Simulation summary

| Compound | Symmetry | Method | Result |
|---|---|---|---|
| Tm2NiPd3Sn2 | Pn-3m | r2SCAN | mass per unit volume 10.94 g/cm3; decomposition energy ΔEd (compound minus competing phases) 40 meV/atom; DOS at the Fermi level 0.47 per eV per atom |
| RbKAu | Pnma | r2SCAN | mass per unit volume 4.37 g/cm3; cohesion energy 1.87 eV/atom; DOS at the Fermi level 0.812 per eV per atom |